Calculated properties

## bare Ir(111), C atom (bonded to N and 3 C) of intact adsorbed tBuNH2, coverage 0.98 per nm²
PBEsol ΔSCF on r2SCAN+rVV10 geometries results
remark: not checked against measurements
core-level C 1s binding-energy shift (relative to C bonded to N and 3 C in gaseous tBuNH2, after adding the adsorbate-free surface's work function): 0.16 eV

## SiO₂(101) (α-cristobalite, single SiOH: 4.9 nm⁻²), C atom (in C5H14OSbSiTe; bonded to 3 H and C) of the adsorbed product of the step O-Sb(OEt)2* + Te(SiMe3)2 → O-Sb(OEt)(Te(SiMe3))* + SiMe3(OEt) (earlier: Sb(OEt)3 binds at O-H and loses OEt as EtOH), surface coverage 0.61 nm⁻²
HSE06 ΔSCF on r2SCAN+rVV10 geometries results
remark: not checked against measurements; the product may have lower forms; less sure, as electrons probably drifted into a level that the hole pulls down
core-level C 1s binding-energy shift (relative to C bonded to 3 H and C in gaseous Sb(OEt)3): -0.17 eV

## bare (0001) face of beta-Si₃N₄, C atom (in C5HF6O2; bonded to 3 F and C; one of 2 alike) of reacted hexafluoroacetylacetone (enol) (split into C5HF6O2 (on N and Si) and H (on N)), surface coverage 0.67 nm⁻²
HSE06 ΔSCF on r2SCAN+rVV10 geometries results
remark: not checked against measurements; the surface is metastable, as it has a lower form; other products may be lower
C 1s core-level shift relative to C bonded to 3 F and C in gas-phase Hhfac, averaged over 2 such atoms: -1.84 eV

## α-Al2O3 (R-3c), C on Al's site next to Y on Al's site, charge +1, atom: C with 3 O at 1.30 Å and 1 Y at 3.12 Å, part of the defect
PBEsol ΔSCF on r2SCAN geometries results
remark: such values missed their lab check; less sure, as charge may have moved towards the hole
C 1s core-level binding energy shift relative to substitutional C on the Al site in charge state +1: 0.04 eV

## CoSi₂(111) (bare, Si-Co-Si termination), C atom (in C8H21N2Si; bonded to N and 3 C; C-N 1.48 Å, C-C 1.52 to 1.53 Å) of reacted SiH2(NHtBu)2 (split into C8H21N2Si (on Co and Si) and H (on Co and Si)), surface coverage 0.91 nm⁻²
PBEsol ΔSCF on r2SCAN+rVV10 geometries results
remark: not checked against measurements; other products may be lower; the hole is probably overscreened in this small cell; a charge-transfer final state, so the main line may lie higher
core-level C 1s binding-energy shift (relative to C bonded to N and 3 C in gaseous SiH2(NHtBu)2, after adding the adsorbate-free surface's work function): -0.05 eV

## clean Ta(110) surface, C atom (bonded to H, 2 C and Hf, and to 3 Ta of the surface) of intact adsorbed HfCp(NMe2)3, surface coverage 0.81 nm⁻²
PBEsol ΔSCF on r2SCAN+rVV10 geometries results
remark: not checked against measurements; partly dissociated, with a bond stretched by over 18%
core-level C 1s binding-energy shift (relative to C bonded to H, 2 C and Hf in gaseous HfCp(NMe2)3, after adding the adsorbate-free surface's work function): 0.26 eV

## OH/H-terminated Ge(100)-(2×1) (one of each per dimer, all OH on the same side of the dimer row), C atom (in C5H2F6O2; bonded to 2 C and O) of reacted hexafluoroacetylacetone (enol) (turned into C5H3F6O3 (with OH from the slab, on Ge)), surface coverage 0.78 nm⁻²
r2SCAN ΔSCF on r2SCAN+rVV10 geometries results
remark: not checked against measurements; other products may be lower; less sure, as electrons probably drifted into a level that the hole pulls down
C 1s binding energy shift relative to C bonded to O and 2 C in gas-phase Hhfac (heavy-atom neighbors at 1.31, 1.36 and 1.52 Å): -2.57 eV
final-state (screening) part of the C 1s shift (relative to C bonded to O and 2 C in gaseous Hhfac, 1.31, 1.36 and 1.52 Å from its heavy neighbours): -1.27 eV

## hydroxylated wurtzite ZnO(0001), with 5.6 bridging OH per nm², C atom (bonded to 2 H, C and Zn) of intact adsorbed ZnEt2, coverage 0.92 per nm²
PBEsol ΔSCF on r2SCAN+rVV10 geometries results
remark: not checked against measurements; the slab has an unscreened polarization field; at best metastable, as a reacted form is lower; a bond of the surface opens
core-level C 1s binding-energy shift relative to C bonded to 2 H, C and Zn in gaseous ZnEt2: -2.30 eV

## clean Pt(111) surface, C atom (in C2H5; bonded to 2 H and C, and to Pt of the surface) of the adsorbed product of the step ZnEt2 → ZnEt* + Et*, surface coverage 0.94 nm⁻²
PBEsol ΔSCF on r2SCAN+rVV10 geometries results
remark: not checked against measurements; the program warned about the relaxation's electronic state; the product may have lower forms
C 1s CLS (reference: C bonded to 3 H and C in gas-phase Et2Zn, work function φ of the adsorbate-free surface added): -1.34 eV

## θ-TaN(0001), with a full layer of NH in the places of the next N, C atom (in C3H9Si; bonded to 3 H and Si; one of 3 alike) of the adsorbed product of the step N-H* + SiMe3(NMe2) → N-SiMe3* + HNMe2, surface coverage 1.12 nm⁻²
RPBE ΔSCF on r2SCAN+rVV10 geometries results
remark: not checked against measurements; an idealized termination; the program warned about the relaxation's electronic state; the slab is probably too thin, so it may be 0.4 eV off; the product may have lower forms; the hole is probably overscreened in this small cell
core-level C 1s binding-energy shift (relative to C bonded to 3 H and Si in gaseous SiMe3(NMe2), after adding the adsorbate-free surface's work function): -2.29 eV

## Ru(0001), with a quarter layer of O in hcp hollows (2×2), C atom (bonded to 3 H and N; C-N 1.46 Å) of intact adsorbed Hf(NEtMe)4, coverage 0.57 per nm²
PBEsol ΔSCF on r2SCAN+rVV10 geometries results
remark: not checked against measurements; the hole is probably overscreened in this small cell; a charge-transfer final state, so the main line may lie higher
core-level C 1s binding-energy shift (relative to C bonded to 3 H and N in gaseous Hf(NEtMe)4, a mean over 4 such atoms, after adding the adsorbate-free surface's work function): 0.79 eV

## bare Si₀.₅Ge₀.₅(100) in the p(2×2) buckled-dimer reconstruction, C atom (bonded to 3 H and C; one of 2 alike) of intact adsorbed iPrOH, surface coverage 0.82 nm⁻²
HSE06 ΔSCF on r2SCAN+rVV10 geometries results
remark: not checked against measurements; one random arrangement of the alloy
C 1s core-level shift (CLS) relative to C bonded to 3 H and C in gas-phase iPrOH, averaged over 2 such atoms: -0.51 eV

## dimerized Si(100) (2×1) with a monolayer of Cl, one on each dimer atom, C atom (in CH3; bonded to 3 H, and to Si of the surface) of reacted AlMeCl2 (split into AlCl3 (with Cl from the slab, with no bond to the surface) and CH3 (on Si)), surface coverage 0.85 nm⁻²
PBEsol ΔSCF on r2SCAN+rVV10 geometries results
remark: not checked against measurements; other products may be lower
core-level C 1s binding-energy shift (relative to C bonded to 3 H and Al in gaseous AlMeCl2): -0.88 eV

## clean (110) surface of NiAl, C atom (bonded to H and 2 C, and to Ni of the surface; one of 4 alike) of intact adsorbed CpH, surface coverage 1.08 nm⁻²
RPBE ΔSCF on r2SCAN+rVV10 geometries results
remark: not checked against measurements
core-level C 1s binding-energy shift (relative to C bonded to H and 2 C in gaseous CpH, a mean over 4 such atoms, after adding the adsorbate-free surface's work function): -1.27 eV

## monoclinic hafnia (P2₁/c), carbon–tungsten complex (C_O–W_Hf), charge +2, on the O site with 3 Hf at 2.04 to 2.14 Å, atom: C with 1 O at 1.48 Å, 1 W at 1.88 Å and 1 Hf at 2.33 Å, part of the defect
PBEsol ΔSCF on r2SCAN geometries results
remark: such values missed their lab check
C 1s XPS chemical shift vs. interstitial C (q = +4): -7.32 eV

## clean (110) surface of RuAl, C atom (bonded to 3 H and C) of intact adsorbed Pt(MeCp)Me3, surface coverage 1.00 nm⁻²
PBEsol ΔSCF on r2SCAN+rVV10 geometries results
remark: not checked against measurements; partly dissociated, with a bond stretched by over 18%; at best metastable, as a reacted form is lower
core-level C 1s binding-energy shift (relative to C bonded to 3 H and C in gaseous Pt(MeCp)Me3, after adding the adsorbate-free surface's work function): -1.55 eV

## 4H-silicon carbide (P6₃mc), silicon–oxygen complex (Si_C–Oᵢ), 4H polytype, charge 0, on the C site with 4 Si at 1.89 Å, atom: C with 4 Si at 1.80 to 1.95 Å and 1 O at 2.30 Å, 2.3 Å from the defect
PBEsol ΔSCF on r2SCAN geometries results
remark: such values missed their lab check
ΔE_B(C 1s) relative to the same site in the perfect lattice: -0.44 eV
C 1s core-level shift with respect to the site-averaged pristine bulk value: -0.46 eV

## hydroxylated monoclinic ZrO2(-111), with 4.5 bridging OH per nm², C atom (bonded to 3 H and C; one of 2 alike) of intact adsorbed Ru(EtCp)2, coverage 0.75 per nm²
HSE06 ΔSCF on r2SCAN+rVV10 geometries results
remark: not checked against measurements
core-level C 1s binding-energy shift (relative to C bonded to 3 H and C in gaseous Ru(EtCp)2): -0.39 eV

## bare Cu(111), C atom (in C4FeO4; bonded to O and Fe, and to Cu of the surface; one of 2 alike) of reacted Fe(CO)5 (split into C4FeO4 (on Cu) and CO (on Cu)), coverage 1.14 per nm²
PBEsol ΔSCF on r2SCAN+rVV10 geometries results
remark: not checked against measurements; other products may be lower
core-level C 1s binding-energy shift (relative to C bonded to O and Fe in gaseous Fe(CO)5, a mean over 5 such atoms, after adding the adsorbate-free surface's work function): -3.13 eV

## a-InGaZnO₄ functionalized with OH at 6.9 groups/nm², C atom (in C2H6AlO; bonded to 3 H and C) of the adsorbed product of the step O-AlEt2* + H2O → O-AlEt(OH)* + C2H6 (earlier: AlEt3 monomer binds at O-H and loses Et as C2H6), surface coverage 0.86 nm⁻²
r2SCAN ΔSCF on r2SCAN+rVV10 geometries results
remark: not checked against measurements; one small patch, and a learned potential made the glass; the surface is metastable, as it has a lower form; the product may have lower forms
C 1s BE shift from gas-phase Et3Al (reference atom: C bonded to 3 H and C): -1.20 eV
ΔE_i of the C 1s level w.r.t. C bonded to 3 H and C in gaseous AlEt3: -0.37 eV
screening contribution to the C 1s CLS with respect to C bonded to 3 H and C in AlEt3(g): -0.83 eV

## Mo(110) with half a monolayer of O adsorbed at three-fold hollows in a (2×1) pattern, C atom (in C12H10Co2O6; bonded to H, C and 2 Co) of reacted dicobalt hexacarbonyl tert-butylacetylene (rearranged), surface coverage 0.55 nm⁻²
PBEsol ΔSCF on r2SCAN+rVV10 geometries results
remark: not checked against measurements; other products may be lower
core-level C 1s binding-energy shift (relative to C bonded to H, C and 2 Co in gaseous CCTBA, after adding the adsorbate-free surface's work function): -0.98 eV

## clean (101̄0) surface of AlN, C atom (in C2H6N; bonded to 3 H and N; C-N 1.45 Å) of reacted HfCp(NMe2)3 (split into C9H17HfN2 (on Al and N) and C2H6N (on Al)), surface coverage 0.59 nm⁻²
r2SCAN ΔSCF on r2SCAN+rVV10 geometries results
remark: not checked against measurements; other products may be lower
C 1s core-level shift relative to C bonded to 3 H and one N in gas-phase CpHf(NMe2)3: -0.81 eV
initial-state contribution to the C 1s core-level shift relative to C bonded to 3 H and N in gas-phase HfCp(NMe2)3: 0.11 eV
ΔBE_final(C 1s) (screening term, vs C bonded to 3 H and N in gas-phase HfCp(NMe2)3): -0.92 eV

## bare (001) surface of C54-TiSi₂, C atom (bonded to 4 C) of intact adsorbed dicobalt hexacarbonyl tert-butylacetylene, surface coverage 0.64 nm⁻²
PBEsol ΔSCF on r2SCAN+rVV10 geometries results
remark: not checked against measurements; the thin slab distorts; the surface is metastable, as it has a lower form; partly dissociated, with a bond stretched by over 18%; a charge-transfer final state, so the main line may lie higher
core-level C 1s binding-energy shift (relative to C bonded to 4 C in gaseous CCTBA, after adding the adsorbate-free surface's work function): -2.17 eV

## NiSi(010) (clean surface, Pnma indexing, b = shortest axis), C atom (bonded to H, C and Co, and to Si of the surface) of intact adsorbed dicobalt hexacarbonyl tert-butylacetylene, surface coverage 0.44 nm⁻²
PBEsol ΔSCF on r2SCAN+rVV10 geometries results
remark: not checked against measurements; the thin slab distorts; the surface is metastable, as it has a lower form; partly dissociated, with a bond stretched by over 18%; a bond of the surface opens
core-level C 1s binding-energy shift (relative to C bonded to H, C and 2 Co in gaseous CCTBA, after adding the adsorbate-free surface's work function): -2.52 eV

## 4H-SiC(11̄00) with an overlayer of SiO₂, C atom (bonded to 1 C at 1.55 Å and 3 Si at 1.93 to 1.96 Å; bonded to the added C; 1.1 Å into the 4H-SiC from the interface) at interstitial C (charge 0; 0.9 Å into the 4H-SiC from the interface) in a stack
PBEsol ΔSCF on HSE06 geometries results
remark: atoms' shifts narrowly missed their lab check; one small model of the interface; includes a wider rearrangement of the stack; atoms move off their sites
C 1s binding energy shift with respect to the same atom without the defect: 0.81 eV
initial-state C 1s binding energy shift relative to the same atom in the defect-free structure: 0.95 eV
final-state term of ΔE_B(C 1s) relative to the same atom in the defect-free model: -0.14 eV

## bare W(110), C atom (bonded to H and 2 C, and to 2 W of the surface; one of 3 alike) of intact adsorbed (benzene)(1,3-cyclohexadiene)ruthenium, coverage 0.88 per nm²
r2SCAN ΔSCF on r2SCAN+rVV10 geometries results
remark: not checked against measurements; partly dissociated, with a bond stretched by over 18%
core-level C 1s binding-energy shift (relative to C bonded to H, 2 C and Ru in gaseous Ru(C6H6)(chd), a weighted mean over 8 such atoms, after adding the adsorbate-free surface's work function): -0.49 eV
initial-state part of the C 1s shift (relative to C bonded to H, 2 C and Ru in gaseous Ru(C6H6)(chd), a weighted mean over 8 such atoms, after adding the adsorbate-free surface's work function): 1.98 eV
final-state (screening) part of the C 1s shift (relative to C bonded to H, 2 C and Ru in gaseous Ru(C6H6)(chd), a weighted mean over 8 such atoms, after adding the adsorbate-free surface's work function): -2.47 eV

## gaseous isobutane, C atom (bonded to H and 3 C), isolated molecule
all-electron r2SCAN ΔSCF on r2SCAN+rVV10 geometries results
XPS chemical shift of C 1s vs. C bonded to 4 H in CH₄(g): -0.20 eV

## amorphous Ta2O5 with 4.7 OH per nm², C atom (in C6H16HfN2; bonded to 2 H, N and C; one of 2 alike) of the adsorbed product of the step O-H* + O-Hf(NEtMe)3* → (O)2Hf(NEtMe)2* + HNEtMe (earlier: Hf(NEtMe)4 binds at O-H and loses NEtMe as HNEtMe), coverage 0.79 per nm²
HSE06 ΔSCF on r2SCAN+rVV10 geometries results
remark: not checked against measurements; one small patch, and a learned potential made the glass; the surface is metastable, as it has a lower form; the product may have lower forms
C 1s binding energy shift relative to C bonded to 2 H, N and C in gas-phase Hf(NEtMe)4: -0.45 eV

## clean (111) surface of Cu₂O, C atom (bonded to 3 H and C; one of 2 alike) of intact adsorbed iPrOH, surface coverage 0.81 nm⁻²
HSE06 ΔSCF on r2SCAN+rVV10 geometries results
remark: not checked against measurements; another termination may be more stable; the surface is metastable, as it has a lower form; includes a rearrangement of the slab
C 1s core-level shift (CLS) relative to C bonded to 3 H and C in gas-phase iPrOH, averaged over 2 such atoms: -0.32 eV

## clean Rh(111) surface, C atom (in C10H10Co2O4; bonded to O and Co, and to 3 Rh of the surface) of reacted dicobalt hexacarbonyl tert-butylacetylene (split into C10H10Co2O4 (on Rh) and 2 × CO (on Rh)), surface coverage 1.01 nm⁻²
r2SCAN ΔSCF on r2SCAN+rVV10 geometries results
remark: not checked against measurements; other products may be lower
core-level C 1s binding-energy shift (relative to C bonded to O and Co in gaseous CCTBA, a mean over 6 such atoms, after adding the adsorbate-free surface's work function): -2.63 eV
initial-state part of the C 1s shift (relative to C bonded to O and Co in gaseous CCTBA, a mean over 6 such atoms, after adding the adsorbate-free surface's work function): 0.34 eV
final-state (screening) part of the C 1s shift (relative to C bonded to O and Co in gaseous CCTBA, a mean over 6 such atoms, after adding the adsorbate-free surface's work function): -2.97 eV

## bare GaAs(110), C atom (in C4H10Ga; bonded to 2 H, C and Ga; one of 2 alike) of reacted GaEt3 (split into C4H10Ga (on As) and C2H5 (on Ga)), coverage 0.74 per nm²
HSE06 ΔSCF on r2SCAN+rVV10 geometries results
remark: not checked against measurements; other products may be lower
core-level C 1s binding-energy shift relative to C bonded to 2 H, C and Ga in gaseous GaEt3: -0.68 eV

## clean (100) surface of TiN, C atom (bonded to F, and to N and 2 Ti of the surface) of intact adsorbed CF, surface coverage 0.86 nm⁻²
RPBE ΔSCF on r2SCAN+rVV10 geometries results
remark: not checked against measurements; at best metastable, as a reacted form is lower
C 1s BE shift from C with 4 bonded H neighbors in CH₄ vapor (WF of the adsorbate-free surface added): -3.29 eV